First-principles data

r²SCAN predicts that FeAl2B2 (P4/mbm) has a volume of 9.5 Å³/atom.
band alignment (HSE06, as a correction to r2SCAN+rVV10) predicts that the (100) surface of KMgP (P4/nmm) (against: water) (remark: about 0.5 eV less on a face of like energy) has a margin for making oxygen at pH 7 by HSE06 of -1.29 eV and a limiting margin for splitting neutral water by HSE06 of -1.29 eV.
r2SCANh predicts that Zn<sub>8</sub>HfSn<sub>15</sub>O<sub>40</sub> (Cm) has a net moment of 0.00 μB/atom.
HSE gives Bi<sub>2</sub>ZrO<sub>5</sub> (Pnma) an energy of formation of -1.97 eV/atom.
r2SCAN+rVV10 gives PuPS4 (P-1) a shear modulus of 11 GPa and a Young's modulus of 28 GPa.
r2SCAN+rVV10 gives the (112) surface of CuN3 (I41/amd) (remark: perhaps lowered by a distortion) a surface energy of 0.30 J/m2.
r²SCAN predicts that KAgTe (P4/nmm) has an energy of formation of -0.75 eV/atom.
r2SCAN+rVV10 predicts that the (010) surface of HgIn4Se3 (Pmn21) has an ionization energy of 4.19 eV.